* β-Si<sub>3</sub>N<sub>4</sub>(0001) with 6.0 surface NH<sub>2</sub> and 6.0 surface NH species per square nanometre, reaction N-H* + MoF6 → N-MoF5* + HF (first ligand exchange), cell cross-section 1.50 nm² parallel to the surface: r2SCAN+rVV10 (remark: other bonds change too) d(Mo-N) of the new bond, product 1.77 Å